{"formula": "hafnium platinum silicide (HfPtSi)", "sg": "Pnma", "case": "Fe on the Si site, site fraction 1/8", "xc": "PBEsol+SOC", "remark": "doubtful: the moment doesn't fit the electron count, so bands are partly filled on this k-mesh", "net spin moment of the cell [μB]": 1.731, "largest spin moment on one atom [μB]": 1.792, "largest orbital moment on one atom, in size [μB]": 0.072}
{"formula": "tungsten telluride (WTe2)", "case": "Se on the Te site in a sheet, x_Se = 7.14%", "xc": "TPSS", "remark": "doubtful", "ionization energy [eV]": 4.82}
{"formula": "Pb2OClI", "sg": "C2/m", "case": "S on the O site, site fraction 1/6", "xc": "DFT-HSE06", "calculated widest gap near the Fermi level [eV]": 2.490, "calculated gap between filled and empty levels [eV]": 2.490}
{"formula": "hafnium telluride (Hf3Te2)", "sg": "I4/mmm", "case": "free-standing 2D crystal, 1 layer thick", "xc": "vdW-DF3-opt2", "energy of formation [eV/atom]": -0.52}
{"formula": "lanthanum zinc silicide (LaZnSi)", "sg": "P-6m2", "case": "(11-20)-oriented surface, 23.0 Å thick film", "xc": "DFT-PBEsol", "work function [eV]": 3.53}
{"formula": "Y5Sb3", "sg": "P63/mcm", "case": "Pb substituting for Sb, 1 in 12", "xc": "DFT-PBEsol", "density of states within about 0.4 eV of the Fermi level [states/eV per atom]": 0.780}
{"formula": "scandium germanide (ScGe3)", "sg": "Cmcm", "xc": "DFT-HSE06", "remark": "doubtful: it includes the strain energy of another functional's geometry", "energy of formation [eV/atom]": -0.40}
{"formula": "Co3NiSiGe", "sg": "Pmn21", "case": "(100) surface, 7.4 Å film", "xc": "SOGGA", "work function [eV]": 4.89}
{"formula": "ilmenite CdSnO3", "xc": "BLYP", "calculated widest gap near the Fermi level [eV]": 1.169, "calculated gap between filled and empty levels [eV]": 1.169, "observed": "band gap 3.07 eV (ilmenite)"}
{"formula": "(101) intermetallic RhPt2 surface", "sg": "I41/amd", "case": "7.6 Å thick film", "xc": "DFT-r2SCAN", "mean distance to the nearest neighbour [Å]": 2.665, "distance between the film's outermost nuclei [Å]": 6.927, "shortest distance between two atoms [Å]": 2.608}
{"formula": "sodium scandium chromium selenide (Na2ScCrSe4)", "sg": "P2/m", "case": "Cl on the Se site (next to 1 Cr, 3 Na and 2 Sc), site fraction 1/16", "xc": "DFT (LDA)", "net spin moment of the cell [μB]": 13, "largest spin moment on one atom [μB]": 3.507}
{"formula": "intermetallic MgIrCoAl", "sg": "F-43m", "case": "Rh on the Co site, site fraction 1/8", "xc": "r2SCAN+rVV10", "density of states within about 0.4 eV of the Fermi level [states/eV per atom]": 0.459}
{"formula": "Ga3Al3N5P", "sg": "Cm", "case": "C substituting for N (site 1 of 5), 1 in 15", "xc": "DFT-r2SCAN", "lattice constant a [Å]": 12.26, "lattice constant b [Å]": 3.200, "lattice constant c [Å]": 7.788, "mean distance from the doped site to its 4 nearest neighbours [Å]": 1.971, "change in volume per atom [%]": 0.293}
{"formula": "intermetallic Fe2Au4Pd3", "sg": "C2/m", "xc": "HSE03", "volume [Å³/atom]": 16.0}
{"formula": "calcium cadmium iodide (CaCdI4)", "sg": "C2/m", "case": "free-standing 2D crystal, 1 layer thick", "xc": "r2SCAN+D3(BJ)", "calculated band gap [eV]": 2.94}
{"formula": "(001) intermetallic FeZn2 surface", "sg": "I41/amd", "case": "10.9 Å thick film", "xc": "DFT-HSE06", "net moment [μB/atom]": 0.90}
{"formula": "intermetallic Sc4ZrAg", "sg": "P4/mmm", "xc": "DFT (LDA)", "remark": "doubtful: it includes the strain energy of another functional's geometry", "energy of formation [eV/atom]": -0.06}
{"formula": "PbCdZn6Se8", "sg": "P-42m", "case": "neutral Se vacancy (4-fold site), 32-atom cell, from the pure elements", "xc": "MACE-MPA-0 (machine-learned potential)", "defect formation energy [eV]": 2.78}
{"formula": "indium gallium aluminum nitride (InGa5Al2N8)", "sg": "P-42m", "case": "neutral Al monovacancy (site 2 of 2), 32-atom supercell, referenced to the pure elements", "xc": "r2SCAN+rVV10", "defect formation energy [eV]": 9.37}
{"formula": "InAl3AsSb3", "sg": "Pm", "case": "neutral Sb vacancy (next to 2 Al and 2 In), 32-atom cell, from the pure elements", "xc": "r2SCAN+D4", "remark": "doubtful", "defect formation energy [eV]": 2.45}
{"formula": "Cu2InAlTe4", "sg": "I-42m", "xc": "optPBE-vdW", "hole mass (harmonic mean over directions) [m_e]": 0.142}
{"formula": "Mg3Zn3S4Se2", "sg": "Cm", "case": "As substituting for Se (next to 2 Mg and 2 Zn), 1 in 6", "xc": "r2SCAN+D3(BJ)", "net spin moment of the cell [μB]": 1, "largest spin moment on one atom [μB]": 0.390}
{"formula": "chromium cobalt carbide (Cr2CoC)", "sg": "Pnma", "xc": "DFT-r2SCAN", "remark": "doubtful: it includes the strain energy of another functional's geometry", "energy of formation [eV/atom]": 0.14}
{"formula": "FeSi2", "sg": "P4/mmm", "case": "(110) surface, 5.7 Å film", "xc": "optB86b-vdW", "remark": "doubtful: it includes the strain energy of another functional's geometry", "surface energy [J/m2]": 2.10}
{"formula": "Al3GaP3Sb", "sg": "Amm2", "xc": "SevenNet-0 (machine-learned potential)", "transverse speed of sound in a polycrystal [km/s]": 3.038, "elastic Debye temperature [K]": 358.9}
{"formula": "Mg2Co2Ge", "sg": "P4/mbm", "case": "In substituting for Ge, 12.5% In", "xc": "DFT-r2SCAN", "remark": "doubtful: the cells may be in different spin or electronic states, so their differences needn't come from the stated change", "lattice constant a [Å]": 6.008, "lattice constant c [Å]": 4.226, "mean distance from the doped site to its 4 nearest neighbours [Å]": 2.576, "change in volume per atom [%]": 3.744}
{"formula": "scandium cobalt sulfide (Sc7Co2S2)", "sg": "Imm2", "case": "(010)-oriented surface, 6.8 Å thick film", "xc": "DFT-r2SCAN", "surface energy [J/m2]": 1.99}
{"formula": "(110) Zr4CN3 surface", "sg": "P4/mmm", "case": "11.5 Å thick film", "xc": "DFT-PBEsol", "calculated band gap [eV]": 0.00}
{"formula": "Co6Pd3PtNi6", "sg": "Fmm2", "xc": "PET-OMat-S (machine-learned potential)", "shear modulus (Hill average) [GPa]": 88.75, "Young's modulus (Hill average) [GPa]": 227.8, "highest zone-centre vibration of the computed cell [cm⁻¹]": 263.8, "energy of mixing from Co3Pt2Ni3 and Co3Pd2Ni3 in the Pmmm structure [meV/atom]": -1.662, "Poisson's ratio (Hill average)": 0.283, "longitudinal speed of sound in a polycrystal [km/s]": 5.293}
{"formula": "intermetallic AgAuCu2In8", "sg": "I4/mmm", "xc": "DFT-PBEsol", "energy of formation [eV/atom]": -0.08}
{"formula": "(100) Ge11C surface", "sg": "C2", "case": "4.1 Å thick film", "xc": "DFT-r2SCAN", "mean distance to the nearest neighbour [Å]": 2.303, "distance between the film's outermost nuclei [Å]": 2.890, "shortest distance between two atoms [Å]": 1.978}
{"formula": "ZrNi2In5", "sg": "I4/mmm", "case": "(100) surface, 6.5 Å film", "xc": "DFT-r2SCAN", "mean distance to the nearest neighbour [Å]": 2.703, "distance between the film's outermost nuclei [Å]": 4.936, "shortest distance between two atoms [Å]": 2.475}